Computed values

Crystal & Symmetry & Method & Remark & Result \\
\hline
Mg3Cu2Zn2P4 & P-3m1 & HSE06 + spin-orbit coupling & - & intrinsic σ/τ along the a axis at 300 K 0.36 ×10¹⁸ per Ω m s; intrinsic σ/τ along the a axis at 600 K 3.1 ×10¹⁸ per Ω m s; intrinsic σ/τ along the a axis at 900 K 7.5 ×10¹⁸ per Ω m s; undoped electrical conductivity over relaxation time along the c axis at 300 K 0.13 ×10¹⁸ per Ω m s; undoped electrical conductivity over relaxation time along the c axis at 600 K 1.2 ×10¹⁸ per Ω m s; undoped electrical conductivity over relaxation time along the c axis at 900 K 3.2 ×10¹⁸ per Ω m s \\
CrB-type SrGe & - & r2SCAN + spin-orbit coupling & The undoped crystal's own electrons and holes change the coefficient by 10 μV/K or more up to 10²¹ per cm³ at 300 K, up to 10²¹ at 600 K and up to 10²¹ at 900 K, and the second set's often at heavier doping and lower temperature too. Those values, of which some even have their sign reversed, hang on the overlap, and on giving electrons and holes the same relaxation time. r2SCAN can close a real gap & undoped electrical conductivity over relaxation time along the c axis at 300 K 230 ×10¹⁸ per Ω m s; undoped electrical conductivity over relaxation time along the c axis at 600 K 230 ×10¹⁸ per Ω m s; undoped electrical conductivity over relaxation time along the c axis at 900 K 230 ×10¹⁸ per Ω m s \\
SiTe & Cmc21 & r2SCAN + spin-orbit coupling & The undoped crystal's own electrons and holes change the coefficient by 10 μV/K or more up to 10¹⁸ per cm³ at 600 K and up to 10¹⁹ at 900 K, and the second set's often at heavier doping and lower temperature too. Those values, of which some even have their sign reversed, hang on the gap, and on giving electrons and holes the same relaxation time. r2SCAN usually makes a gap too narrow. HSE06 gives these bands a gap of 0.91 eV & intrinsic σ/τ along the a axis at 300 K 1.4e-05 ×10¹⁸ per Ω m s; intrinsic σ/τ along the a axis at 600 K 0.017 ×10¹⁸ per Ω m s; intrinsic σ/τ along the a axis at 900 K 0.22 ×10¹⁸ per Ω m s; intrinsic electrical conductivity in the b direction divided by the relaxation time at 300 K 1.8e-05 ×10¹⁸ per Ω m s; intrinsic electrical conductivity in the b direction divided by the relaxation time at 600 K 0.019 ×10¹⁸ per Ω m s; intrinsic electrical conductivity in the b direction divided by the relaxation time at 900 K 0.22 ×10¹⁸ per Ω m s \\
rhombohedral ordered Hf$_{0.25}$Zr$_{0.75}$S$_{2}$ & R-3m & HSE06 + spin-orbit coupling & - & intrinsic σ/τ along the a axis at 900 K 0.00076 ×10¹⁸ per Ω m s; undoped electrical conductivity over relaxation time along the c axis at 900 K 0.00076 ×10¹⁸ per Ω m s \\
monoclinic HfCu$_{2}$Te$_{3}$ & C2/m & r2SCAN + spin-orbit coupling & The undoped crystal's own electrons and holes change the coefficient by 10 μV/K or more up to 10¹⁹ per cm³ at 300 K, up to 10¹⁹ at 600 K and up to 10²⁰ at 900 K, and the second set's often at heavier doping and lower temperature too. Those values, of which some even have their sign reversed, hang on the gap, and on giving electrons and holes the same relaxation time. r2SCAN usually makes a gap too narrow. HSE06 gives these bands a gap of 0.41 eV & largest principal value of the undoped σ/τ tensor at 300 K 0.57 ×10¹⁸ per Ω m s; largest principal value of the undoped σ/τ tensor at 600 K 3.7 ×10¹⁸ per Ω m s; largest principal value of the undoped σ/τ tensor at 900 K 8.4 ×10¹⁸ per Ω m s; undoped electrical conductivity over relaxation time along the second principal axis at 300 K 0.11 ×10¹⁸ per Ω m s; undoped electrical conductivity over relaxation time along the second principal axis at 600 K 0.73 ×10¹⁸ per Ω m s; undoped electrical conductivity over relaxation time along the second principal axis at 900 K 1.7 ×10¹⁸ per Ω m s \\
K3Cu3As2 & R-3m & r2SCAN + spin-orbit coupling & The undoped crystal's own electrons and holes change the coefficient by 10 μV/K or more up to 10¹⁸ per cm³ at 900 K, and the second set's often at heavier doping and lower temperature too. Those values hang on the gap, and on giving electrons and holes the same relaxation time. r2SCAN usually makes a gap too narrow. HSE06 gives these bands a gap of 2.04 eV & intrinsic σ/τ along the a axis at 900 K 0.0034 ×10¹⁸ per Ω m s; undoped electrical conductivity over relaxation time along the c axis at 900 K 0.0016 ×10¹⁸ per Ω m s \\
2H-SnS$_{2}$ & - & r2SCAN + spin-orbit coupling & - & intrinsic electrical conductivity divided by the relaxation time at 900 K 0.00064 ×10¹⁸ per Ω m s \\
orthorhombic Sn$_{2}$CaSe$_{3}$ & Immm & r2SCAN + spin-orbit coupling & The undoped crystal's own electrons and holes change the coefficient by 10 μV/K or more up to 10¹⁹ per cm³ at 900 K, and the second set's often at heavier doping and lower temperature too. Those values hang on the gap, and on giving electrons and holes the same relaxation time. r2SCAN usually makes a gap too narrow. HSE06 gives these bands a gap of 0.72 eV & intrinsic σ/τ along the a axis at 300 K 1.7e-05 ×10¹⁸ per Ω m s; intrinsic σ/τ along the a axis at 600 K 0.013 ×10¹⁸ per Ω m s; intrinsic σ/τ along the a axis at 900 K 0.17 ×10¹⁸ per Ω m s; intrinsic electrical conductivity in the b direction divided by the relaxation time at 300 K 7.7e-05 ×10¹⁸ per Ω m s; intrinsic electrical conductivity in the b direction divided by the relaxation time at 600 K 0.052 ×10¹⁸ per Ω m s; intrinsic electrical conductivity in the b direction divided by the relaxation time at 900 K 0.62 ×10¹⁸ per Ω m s \\